DFT results

SrZr<sub>4</sub>Te<sub>8</sub> (C2/m) | r2SCAN+rVV10 | shear modulus: 17 GPa | Young's modulus: 43 GPa
Zr<sub>6</sub>Tc<sub>5</sub>Au (Immm) | DFT (r2SCAN) | density: 9.52 g/cm³ | energy above competing phases: -19 meV/atom | cohesive energy: 6.22 eV/atom | states at Fermi level: 0.52 per eV per atom
Ba3ZnTa2O9 (P-3m1) | DFT (r2SCAN) | static permittivity: 35.6 [measured: static permittivity = 30 (complex perovskite, ceramic, at 12 GHz)]
Zr3GeO8 (I-42m) | a calculation of effective masses (r2SCAN on HSE06's structure, without spin-orbit coupling) | density-of-states mass of the electrons: 2.72 mₑ | density-of-states mass of the holes: 4.14 mₑ | mean hole mass: 2.62 mₑ | electrons' least distance to the next band, among the states near their edge: 0.00 eV | electron mass in the lightest direction: 1.13 mₑ | electron mass in the heaviest direction: 3.85 mₑ
KPb (I41/acd) | Boltzmann equation in r2SCAN | share of the lattice thermal conductivity that is tunnelling between modes at 300 K by the Boltzmann equation in r2SCAN: 33.39 % | ratio of the best direction's lattice thermal conductivity to the worst's at 300 K by the Boltzmann equation in r2SCAN: 1.02 | lattice thermal conductivity in its worst direction at 300 K by the Boltzmann equation in r2SCAN: 0.33 W/(m K) | mean width of the phonons, as a share of their frequency, at 300 K by the Boltzmann equation in r2SCAN: 5.66 % | mean lattice thermal conductivity at 300 K by the Boltzmann equation in r2SCAN: 0.34 W/(m K)
K4(C4H4O6)2·H2O (C2) | r2SCAN+rVV10 | net moment: 0.00 μB per atom
NaCd (Fd-3m) | DFT (r2SCAN) | bulk modulus: 26 GPa
Mg<sub>2</sub>ZnTe<sub>3</sub> (Cc), wavelength: 355, thickness: 2000, diameter: 80, bias: 5, gap: HSE06, bands: semilocal, hole mobility: 270, shift: 0.58 | a device simulation on DFT inputs (remark: with an input set by hand) | mobility of holes in the photodiode: 270.0 cm²/(V s)
MgZn<sub>4</sub>Se<sub>5</sub> (P3m1) | derived from AMSET without the carriers' screening of phonons (r2SCAN's bands fitted to HSE06's, with spin-orbit coupling), and from the phonons' Boltzmann equation (r2SCAN+rVV10) | peak figure of merit with electrons at 600 K for the lattice scaled from 300 K: 0.0326
Mn<sub>11</sub>Pd<sub>21</sub> (P4/mmm) | r2SCAN, quasi-harmonic to first order | mean linear thermal expansion at 300 K by r2SCAN: 13.34 10⁻⁶/K | mean linear thermal expansion from 300 to 1000 K by r2SCAN: 13.7 10⁻⁶/K | mean Grüneisen parameter at 300 K by r2SCAN: 2.21 | thermal pressure coefficient at 300 K by r2SCAN: 5.96 MPa/K
MgSb<sub>2</sub>Te<sub>4</sub> (R-3m) | AMSET without the carriers' screening of phonons (r2SCAN's bands fitted to HSE06's, with spin-orbit coupling) | mobility of holes at 600 K by AMSET: 104 cm²/(V s) | peak power factor with holes at 600 K by AMSET: 4.0 μW/(cm K²) | Seebeck coefficient with 10¹⁹ holes per cm³ at 600 K by AMSET: 172 μV/K | peak figure of merit with holes at 600 K for an assumed lattice: 0.20 | mobility of holes at 600 K by AMSET along the second-best axis: 130 cm²/(V s) | rate at which polar phonons scatter holes in the pure crystal at 600 K: 74.9 per ps
BeCdSi<sub>2</sub>P<sub>4</sub> (I-4) | r2SCAN's bands fitted to HSE06's (with spin-orbit coupling) | band gap of the bands used, in HSE06 with spin-orbit coupling: 2.02 eV